* NiV6P [P-3]: PET-OMat-S (machine-learned potential) formation enthalpy -0.39 eV per atom
* AgNb2 [P4/nmm]: r²SCAN+rVV10 formation enthalpy 0.13 eV per atom
* NiCr5Te8 [P2/m]: PET-OMat-S (machine-learned potential) formation enthalpy -0.19 eV per atom
* Bi2OsLiO6 [R3]: DFT-r2SCAN (remark: doubtful: it includes the strain energy of another functional's geometry) formation enthalpy -1.39 eV per atom